Calculated properties

In$_{2}$Ga$_{2}$S$_{2}$TeSe in #157, neutral vacancy on the gallium sublattice (V$_{Ga}$) (site 4 of 4), 24-atom cell, from the pure elements
functional: PBEsol+D3
remark: doubtful: it includes the strain energy of another functional's geometry
ΔE$_{f}$: 2.9 eV

Y$_{2}$TaNbO$_{7}$N in #1, far pair
functional: CHGNet 0.3.0 (machine-learned potential)
defect–defect interaction energy (negative if attractive): 0.200 eV